Simulation summary

1. Ca$_4$HfNb$_3$N$_8$ (R$\bar{3}$m), O-on-N substitution (O$_\text{N}$) (next to 3 Ca and 3 Nb), 12.5% O: DFT (r2SCAN) density of states N(E) averaged over approximately E$_F$ ± 0.4 eV 0.323 states/eV per atom
2. PdAu$_4$Ag$_5$ (P4/mmm), neutral vacant Ag site (Va$_\text{Ag}$) (site 2 of 3), 40-atom cell, from the pure elements: SevenNet-0 (machine-learned potential) defect formation enthalpy ΔH$_f$ 0.94 eV
3. SiTe$_2$ (silicon ditelluride), ultrathin sheet: DFT-PBEsol (remark: doubtful: it relaxed to a cell whose proportions differ from the given one's by over 8%) E$_{vac}$ − E$_{VBM}$ 4.99 eV
4. Y3PSbAs (C2/m): hybrid DFT (HSE06) computed VBM–CBM gap 0.00 eV
5. (100) GeSiC surface (I$\bar{4}$m2), 8.3 Å film: PET-OMat-S (machine-learned potential) surface formation energy 1.23 J m-2
6. Sr$_2$Ag$_3$GaAl$_4$ (P$\bar{4}$m2): PET-MAD-S 1.6 (machine-learned potential) modulus of rigidity (Hill average) 26.90 GPa, E$_{Hill}$ 70.01 GPa, C$_{11}$ 98.08 GPa, C$_{12}$ 24.64 GPa, C$_{13}$ 51.07 GPa, C$_{33}$ 79.52 GPa
7. (100) KNa$_2$CrO$_4$ surface (I$\bar{4}$2m), 11.5 Å film: r²SCAN+rVV10 total magnetic moment per atom 0.12 μ_B/atom
8. Co$_4$AgAl$_5$ (P4/mmm), Au-on-Ag substitution (Au$_\text{Ag}$), 1 in 4: DFT-PBEsol energy of substitution -0.49 eV
9. HfIrGe (P6$_3$mc), neutral Hf on the Ge site (Hf$_\text{Ge}$), 36-atom cell, from the pure elements: DFT-PBEsol defect formation enthalpy ΔH$_f$ 0.88 eV
10. WSeTe (Pmmn), ultrathin sheet, 1 layer: HISS computed minimum direct band gap 1.707 eV
11. (10$\bar{1}$0) Sc$_6$MnAs$_2$ surface (P$\bar{6}$2m), 12.5 Å film: DFT-PBEsol density of states N(E) averaged over approximately E$_F$ ± 0.2 eV 0.885 states/eV per atom
12. θ-tantalum(III) nitride, Nb-on-Ta substitution (Nb$_\text{Ta}$), 25% Nb: DFT-PBEsol density of states N(E) averaged over approximately E$_F$ ± 0.4 eV 0.090 states/eV per atom
13. LiLa2NbO6 (P21/c): OFR2 (remark: doubtful: it includes the strain energy of another functional's geometry) formation enthalpy -3.19 eV per atom
14. (100) SrCuGa$_2$Al surface (I$\bar{4}$m2), 4.2 Å film: DFT-PBEsol surface formation energy 1.04 J m-2
15. NbNi$_6$In (P4/mmm): DFT-PBEsol density of states N(E) averaged over approximately E$_F$ ± 0.4 eV 0.436 states/eV per atom
16. NiCu15 (P-6m2), neutral Cu vacancy (site 2 of 5), 48-atom cell, Cu-rich: DFT-PBEsol defect formation enthalpy ΔH$_f$ 1.27 eV